Formula; Symmetry; System; Theory; Remark; Result
H interstitial in amorphous Ga-Zn-O (Ga:Zn = 1:5); -; sample #4 (150 atoms), Fermi level at the CBM, relative to ½H2; r2SCAN; "a learned potential made the glass; not checked against measurements; includes a lasting rearrangement of the glass"; ΔE_f of OH adjacent to two trapped electrons at its lowest-energy site (q = -1) 0.33 eV
Si3N4 on the polar planes of Al0.25Ga0.75N; -; "N atom (bonded to 3 Si at 1.68 to 1.82 Å; 2.8 Å from the defect's centre; 5.1 Å into the amorphous Si3N4 from the interface at the metal face (0001) of Al0.25Ga0.75N) at an N dangling bond (backed by two Si) (charge -1; 3.2 Å into the amorphous Si3N4 from the interface at the metal face (0001) of Al0.25Ga0.75N) in a stack"; HSE06 ΔSCF; "atoms' shifts narrowly missed their lab check; one small model of the interface; the defect has rebonded away from its first site; includes this model's interface dipole"; N 1s binding energy minus its average over interior sites of the Al0.25Ga0.75N without the defect -0.17 eV
Al3 Zr1; I4/mmm, #139; random vacancies on the Zr sublattice, D023 phase, concentration of 48% on the Zr sublattice, or 12.0 per 100 total lattice sites; PBEsol; a cell changed shape, which a film might not allow; electronic density of states at the Fermi energy, N(E_F) 0.40 states/(eV atom)
gaseous SeH(SiMe3); -; -; PBE0-D3(BJ); -; "dipole moment of the molecule, μ 1.89 D; HOMO level -6.64 eV; calculated energy difference between the LUMO and the HOMO 6.22 eV; E_ZPE 312.6 kJ mol⁻¹; molar entropy under standard conditions of pressure, 298 K 398 J/(mol K); harmonic wavenumber of the strongest infrared band 863 cm^-1"
gas-phase dissociative ionization e⁻ + BMe2(NH3) → BMe2⁺ + NH3 + 2 e⁻; -; -; ωB97M-V//ωB97X-D3(BJ); not checked against measurements; E_th (thermochemical, 0 K) 6.65 eV
CH2CNH adsorbate on TaSi2(10-12), Si-terminated; -; -; r²SCAN+rVV10//rev-vdW-DF2; the same calculation in rev-vdW-DF2 missed its lab check on binding energies; "harmonic free energy of adsorption at 10 Pa and 200 °C -1.18 eV; harmonic free energy of adsorption at 10 Pa and 300 °C -0.89 eV; harmonic free energy of adsorption at 10 Pa and 400 °C -0.60 eV"
amorphous HfAl2O5; -; reaction Al-O + NH3 → Al-NH2 + H-O of one molecule with one Al-O bond, at one 1.79 Å bond picked as typical, with the attacked Al bonded to 4 O, and the leaving O to 1 Al and 2 Hf at angles of 120° and 128° to the bond; r²SCAN+rVV10; "not checked against measurements; a learned potential made the glass; other bonds change too; the search is unsure in glasses with a metal"; energy of the unreacted molecule adjacent to the bond vs. the isolated molecule and guest-free glass 0.04 eV
gas-phase dissociative electron attachment e⁻ + TiCp(NH2) → Ti(NH2)⁻ + Cp; -; -; CCSD(T)//ωB97X-D3(BJ); not checked against measurements; E_th (thermochemical, 0 K) 3.83 eV
substitutional B at the Si site 0.4 Å below the Sc-terminated ScSi(010) surface; -; axes c < a < b; BEEF-vdW on rescaled rev-vdW-DF2 geometries; "the same calculation in rev-vdW-DF2 missed its lab check on pure metals; run without spin, though it may be magnetic; reference state: run without spin, though it may be magnetic"; impurity segregation energy, E(this site) − E(same site type 5.4 Å deep) -0.06 eV
W at the Σ3 (110) twist grain boundary in bcc Mo; -; substituting on the most open Mo site, one solute atom per 0.84 nm²; r2SCAN; this method missed its lab check; E_seg vs. substitutional solute in bulk Mo (E_seg < 0: segregation favored) 0.02 eV
reaction Br2* → 2 Br* on Si-terminated hexagonal MoSi2(10-11); -; -; harmonic transition-state theory on RPBE//rev-vdW-DF2; "the surface itself rearranges; no saddle, as the path falls straight to the products; a reactant or product has no intact minimum"; lg(k_rev/s⁻¹) at 300 °C, site-normalised, unit coverages -6.1
subsurface interstitial C under the Ni/Si-terminated NiSi(111) surface; -; axes b < a < c, 1.3 C atoms/nm², most stable site 2.15 to 4.3 Å deep; rev-vdW-DF2; -; "largest shift in a host atom's position 0.71 Å; host-lattice strain energy 1.03 eV"
bare anatase TiO2(101); -; ordered monolayer of the phosphonic acid C2H7O3P (R-PO(OH)2 → RPO3H* + H*, R = ethyl, H* on a surface anion), 5.17 molecules per nm², 2 per cell; r²SCAN+rVV10 on rev-vdW-DF2 geometries; "not checked against measurements; protons moved, so the layer isn't quite the equation's product"; monolayer formation energy per molecule from the uncoated substrate and the vapor (negative values favorable) -2.19 eV
Mn substituting for Co at the coincidence interface of Si-terminated CoSi2(111) with β-Si3N4(0001); -; Γ = 1/0.49 atoms/nm², 4:1 interface supercell, twisted by 0°, Si3N4 lattice strained -1.2% and -1.2%; r2SCAN; "this method missed its lab check; an idealized interface, with no sites tried inside the Si3N4; the fracture surfaces are metastable"; "solute-induced change in the work of separation per solute atom in the Rice-Wang model, solute on the CoSi2 side after fracture (negative = embrittling) 0.09 eV; segregation-induced change in W_sep per unit area (solute staying on the CoSi2 fracture surface) 0.03 J m-2"
pristine W(110); -; "surface W atom (bonded to 10 W, and to Mo of the adsorbate; level with the adsorbate-free surface's top heavy atom; one of 2 alike) beside reacted MoCl5 (split into Cl2Mo (on W) and 3 × Cl (on W)), coverage 0.88 × 10¹⁴ cm⁻²"; PBEsol ΔSCF on r²SCAN+rVV10 geometries; "its lab check passed, but had no case like this; other products may be lower"; "W 4f7/2 core-level binding energy (CLBE, Fermi-level reference, aligned to one measured peak) 31.08 eV; W 4f7/2 binding energy shift relative to the substrate peak -0.31 eV"
reaction Hf(N(CH3)2)2(NH)* → Hf(HN(CH3)2)(N(CH3)2)N* on Hf/N-terminated HfN(100); -; -; rev-vdW-DF2; the program warned about an electronic state; "d_TS(N-H), breaking bond 1.36 Å; d(N–H) at the transition state for the incipient bond 1.34 Å; rigid-slab imaginary frequency at the first-order saddle point, given as a positive number 1490 cm^-1; Q_ads^TS (Bader, net) -0.57 e; zero-point energy contribution to the forward activation barrier -0.08 eV"